Computed values

Q: What does optB88-vdW//rev-vdW-DF2 give for HCOOH* dissociation to HCOO* + H* on N(CH3)2/Mo(321) with 3.6 N(CH3)2 species/nm² (slab area 1.11 × 10⁻¹⁴ cm² per cell) (remark: the same calculation in rev-vdW-DF2 missed its lab check on clean surfaces' barriers)?
A: The ETS − EIS, with the adsorbed reactant as initial state is 0.60 eV, the reverse activation barrier from the separately adsorbed products is 2.01 eV and the ETS(covered) − ETS(clean), both relative to the gas phase is 0.14 eV.

Task: estimate the r2SCAN result for cleavage along the (0001) plane of hexagonal Ti5Si3 (#193) (Mn5Si3-type structure, cut between atomic planes 1.28 Å apart, with Ti outermost on one side and Ti and Si on the other) (remark: r2SCAN probably overstates the clean faces' magnetism).
Answer: traction at a rigid opening displacement of 0.15 Å 13.3 GPa, traction at a rigid opening displacement of 0.3 Å 21.5 GPa, traction at a rigid opening displacement of 0.45 Å 25.2 GPa, traction at a rigid opening displacement of 0.6 Å 26.9 GPa, traction at a rigid opening displacement of 0.65 Å 27.0 GPa and traction at a rigid opening displacement of 0.8 Å 25.9 GPa